Computed values

Boltzmann equation in r2SCAN+U run on VP2O7 (Fdd2, #43) finished: share of the lattice thermal conductivity that is tunnelling between modes at 600 K by the Boltzmann equation in r2SCAN+U = 43.42 %, mean width of the phonons, as a share of their frequency, at 600 K by the Boltzmann equation in r2SCAN+U = 5.19 %
Boltzmann equation in r2SCAN+U run on BaCr2O4 (Pmmn, #59) finished: share of the lattice thermal conductivity that is tunnelling between modes at 600 K by the Boltzmann equation in r2SCAN+U = 7.41 %, mean width of the phonons, as a share of their frequency, at 600 K by the Boltzmann equation in r2SCAN+U = 1.85 %